First-principles data

At the r2SCAN+rVV10 level, a free-standing (0001) film of 4 cation layers cut from hexagonal (P-3m1) La2O3 (indexed on a 3.9 × 3.9 × 6.1 Å cell, 2×2 cell, with 3 HCl taken up on each face per 53 Å² cell) (remark: not checked against measurements; the film left that phase as it relaxed, and what it became depends on the search; the phase may yet survive in DFT) shows a half the slab's total excess 2D stress along the 7.86 Å lattice vector (tensile positive) of -2.00 N/m, an excess in-plane normal force per unit width per face perpendicular to the 7.86 Å cell edge (positive in tension) of -1.71 N/m and an excess shear stress per face along the 7.86 Å cell edge (absolute value) of 0.53 N/m.